When a two-dimensional crystal of AsP₃ (Cm) (1L) is calculated with r²SCAN+rVV10 (remark: doubtful), the ionization potential is 6.30 eV.